| compound | space group | method | remark | result |
|---|---|---|---|---|
| tetragonal ZnNaAs | P4/nmm | r2SCAN meta-GGA | - | ρ_calc 4.48 g/cm3; decomposition energy ΔE_d (compound minus competing phases) -94 meV per atom; crystal binding energy relative to isolated atoms 2.35 eV/atom |
| tetragonal ordered Ta0.5Nb2.5Te2 | P4/mmm | r2SCAN+rVV10 | - | spin polarization of the current (negative for minority spin) 0.0 %; square root of the Fermi-surface average of v_F² 5.63 10⁵ m/s; minimum directional plasma frequency 1.36 eV; ρλ product 17.5 10⁻¹⁶ Ω m²; (ρλ)_min (best transport axis) 12.3 10⁻¹⁶ Ω m²; resistivity × electron MFP, worst axis 122.9 10⁻¹⁶ Ω m² |
| tetragonal CaGeP2 | I-42d | r2SCAN meta-GGA | - | net magnetic moment μ 0.00 μ_B/atom |
| arsenopyrite-type OsAsS | - | r2SCAN meta-GGA | without LO-TO splitting | highest-frequency Γ mode without LO–TO splitting 472 cm-1 |
| BaCdS2 | Pnma | r2SCAN meta-GGA | - | decomposition energy ΔE_d (compound minus competing phases) 17 meV per atom |
| rhombohedral SnPt4Li7Sb3 | R3m | r2SCAN meta-GGA | - | heat of formation -0.71 eV/atom |
| BaGeF6 | R-3m | HSE06 hybrid DFT | - | calculated smallest valence-to-conduction band separation at the same k-point 8.51 eV |
| trigonal Pb3TlSe3F | P3m1 | r2SCAN+rVV10 | - | net magnetic moment μ 0.00 μ_B/atom |
| RbSbBr2F2 | P21/m | r2SCAN meta-GGA | - | heat of formation -1.93 eV/atom |
| triclinic Ru4MoTaB4 | P1 | DFT (PBE) | - | heat of formation -0.39 eV/atom |
| tetragonal CaRbAs | P4/nmm | DFT-LDA | - | net magnetic moment μ 0.00 μ_B/atom |
| tetragonal CuPt7Zr4Sc4 | P4/mmm | DFT (PBEsol) | - | net magnetic moment μ 0.00 μ_B/atom |
| monoclinic NbS2Br2 | C2/m | r2SCAN+D4 | - | net magnetic moment μ 0.00 μ_B/atom |
| LiPbGaF6 | P-31c | r2SCAN meta-GGA | - | ρ_calc 5.43 g/cm3; decomposition energy ΔE_d (compound minus competing phases) -1 meV per atom; crystal binding energy relative to isolated atoms 4.27 eV/atom |
| orthorhombic BiBa2TlS4 | Cmmm | r2SCAN+rVV10 | - | net magnetic moment μ 0.00 μ_B/atom |
| 1T-HfS2 | - | a fit to the RPA's screening (on r2SCAN's bands) | - | range-separation parameter of the model dielectric function 1.30 Å⁻¹ |